{"compound": "LaCo11Al2", "space_group": "I-42m", "method": "r2SCAN meta-GGA", "total magnetic moment per atom [μB/atom]": 1.22}
{"compound": "film of cubic copper(100) on tetragonal tin dioxide (100)", "method": "r2SCAN+rVV10", "remark": "this method failed a lab check: work of separation", "ideal work of separation [J/m2]": 1.41}